First-principles data

Formula; Symmetry; System; Method; Remark; Result
NbF4···GeH3F product complex formed by gas-phase abstraction from NbF5 by GeH3; -; spin doublet; ωB97X-D3(BJ); -; "entropy relative to the separated reactants at 298 K and 1 bar -128.2 J/(mol K); Σq_Hirshfeld (atoms of reactant 1) -0.35 e; net spin population (α − β) on the first reactant moiety 0.99"
HfZrO4; Pc; Y on Hf's site, polar orthorhombic phase, Hf and Zr in alternate (001) planes, charge 0, spin 1/2, about C1 symmetry, nucleus: Zr with 7 O at 2.05 to 2.23 Å, 3.16 Å from the atom with the most spin; r2SCAN on HSE06 geometries; "a lower, rearranged state exists; the defect's images may have set the spin's place"; "e²qQ/h (⁹¹Zr) 17.2 MHz; ∫(ρ↑ − ρ↓) dV over the atom's Voronoi cell -0.006 electrons"
a shorted capacitor of tetragonal (P42/nmc) HfO2 (100) between O-ended RuO2(100) electrodes; -; 8 cation planes thick, clamped to the polar phase's lattice, pseudocubic indices, fourfold axis in the plane along the polar phase's long axis, rutile RuO2 strained to fit the film, abrupt single-domain model, at the wider of its two interfaces; r2SCAN+rVV10; "not checked against measurements; the film's middle turned polar; an electrode reconstructed; the film reconstructed here"; "areal number density of film Hf to electrode Ru contacts 19.1 per nm²; min. contact length (film Hf to electrode Ru) 2.88 Å; mean interfacial bond length between film Hf and electrode Ru 3.47 Å"
single Cu atom adsorbed on the Ag(111) surface at a biaxial tensile strain of 3%; -; -; transition-state theory on r2SCAN+rVV10; not checked against measurements; hopping rate per path in the easiest direction at 25 °C 9.5e+10 s⁻¹
N_O near the SiO2/Al0.25Ga0.75N heterointerface on the polar faces; -; 2.2 Å into the amorphous SiO2 from interface 1, the metal face, (0001), of Al0.25Ga0.75N against SiO2, at a site bonded to 2 Si, Fermi level at the VBM of Al0.25Ga0.75N, against N2 molecules and O2 molecules; r2SCAN; "one site in one model; not checked against measurements"; "E_f (q = +1) 4.76 eV; E_f (q = 0) 5.09 eV"
adsorbate-free Al(111) surface; -; ordered monolayer of the phosphonic acid C11H23O3P (R-PO(OH)2 → RPO3H* + ½ H2, R = undec-10-enyl); optB88-vdW on rev-vdW-DF2 geometries; this kind of calculation missed its lab check; energetically most favorable coverage on a per-molecule basis (out of 3.63, 4.15 and 4.84) 3.63 molecules/nm²
bare β-Ga2O3(010); -; "C atom (in C2H6N; bonded to 3 H and N; C-N 1.40 Å) of reacted SiH(NMe2)3 (split into C4H12N2Si (on Ga and O), H (on Ga) and C2H6N (on Ga)), coverage 0.73 per nm²"; r2SCAN ΔSCF on r2SCAN+rVV10 geometries; "not checked against measurements; the surface is metastable, as it has a lower form; other products may be lower"; "C 1s BE shift relative to C coordinated to 3 H and one N in tris(dimethylamino)silane (TDMAS) vapor 0.16 eV; initial-state C 1s CLS (ref.: C bonded to 3 H and N in gas-phase TDMAS, SiH(NMe2)3) 1.71 eV; final-state component of the C 1s XPS shift relative to C with 3 H and N neighbors in gaseous tris(dimethylamino)silane -1.55 eV"
Si0.5Ge0.5(100)-(2×1) slab with every dimer atom bonded to a single Cl; -; etch step Cl(g) → Cl (on its neighbour Si), with none of the surface's bonds parted (the first reaction of Cl• near the Ge-Si back bond of (*Si)2(*SiCl)GeCl), near the site: one Si atom starts bonded to Si at 2.35, Ge at 2.38, Ge at 2.40, Ge at 2.40 Å, 1.22 nm² cell; RPBE//r2SCAN+rVV10; "r2SCAN+rVV10 missed its lab check on barriers; another bond may react more easily; its electronic state is in doubt; one random arrangement of the alloy; semilocal DFT tends to lower or remove radicals' barriers; the etchant has already bound at the start; the saddle may be that of another motion"; ETS − EIS -0.01 eV
tungsten disulfide; P6_3/mmc; 2H, uniaxial tensile stress along [10-10]; r2SCAN+rVV10; -; smallest Christoffel matrix eigenvalue ρv² over all directions at 22.5% tensile strain 5.4 GPa
a-SiO2 with 4.1 surface OH sites per nm²; -; band of the O-H stretch of hydrogen-bonded OH bonded to Si (one mode per cell) at the reacting site before the step O-H* + (O)2MoCl3* → (O)3MoCl2* + HCl (earlier: MoCl5 binds at O-H and loses Cl as HCl, then the grafted group loses Cl as HCl to another O-H), cell area 1.5 nm²; r2SCAN+rVV10; "such values missed their lab check in r2SCAN+rVV10; one small patch, and a learned potential made the glass; noisy force constants"; "band position (harmonic approximation) 3620 cm^-1; vibrational wavenumber in the harmonic approximation with hydrogen exchanged for deuterium 2636 cm^-1"
amorphous In-Ga-Zn-O (In:Ga:Zn = 1:2:1); -; O atom (neighbours Ga at 1.91 Å (which has 4 O), Ga at 1.92 Å (4 O), In at 2.28 Å (5 O), In at 2.38 Å (6 O)), defect-free quenched configuration #5, spectral broadening 1 eV, measured ZnO peak used as the energy calibration standard; LAK with a full core hole on r2SCAN geometries; "such values missed their lab check; a learned potential made the glass"; "O K-edge onset energy (σ = 0.25 Mb) 532.34 eV; O K-edge absorption centroid position in the 528–548 eV window 538.52 eV; O K-edge XANES peak energy (peak 1 of 4) 533.9 eV; O K-edge NEXAFS peak energy (2nd peak out of 4) 538.7 eV; hν at O K-edge XAS peak 3 of 4 542.3 eV; 4th peak energy in O K-XANES (of 4 peaks) 546.0 eV"
diamond cubic silicon; Fd-3m; Sn_{Si}–Au_{Si} center, total spin moment of 1 μB in the 0 charge state and 0 μB in the -1 charge state; r2SCAN; -; "generalised configuration coordinate offset ΔQ between the 0 and -1 charge states 2.32 amu^½ Å; maximum ionic displacement between the 0 and -1 charge states 0.12 Å"
aqueous F⁻ attack breaking the Si-O bond of Si(CH2OH)(OH)2-OSiH3 (cluster model of a low-k dielectric film or a silane monolayer); -; plus 3 explicit H2O, etchant conc. 1 M, proceeding associatively; LC-ωPBE-D3(BJ)/SMD//B3LYP-D4; "this method missed its lab check; the change with temperature is unreliable"; log10 of the Eyring rate constant per bond (s⁻¹) at 80 °C and 1 M etchant 1.3
gaseous VOF; -; name: fluorooxovanadium; binary-encounter-Bethe (BEB) theory on Hartree-Fock orbitals with an ωB97M-V threshold; not checked against measurements; "kiz (Maxwellian, Te = 2 eV) 1e-16 m³/s; kiz (Maxwellian, Te = 3 eV) 8.8e-16 m³/s"
amorphous La2O3 with one added Ge atom; -; for q = +3, averaged over cells with only the lowest-energy site of each counted; r2SCAN; "a learned potential made the glass; an electronic state is unsure"; "QB(Ge) 1.69 e; total magnetization 1 Bohr magnetons"
zirconium disilicide; Cmcm; vacancy-assisted Ni migration, Si-site substitution with a V_Si partner, c < a < b setting; r2SCAN; not checked against measurements; binding energy of the solute–vacancy pair (positive values mean binding) -0.24 eV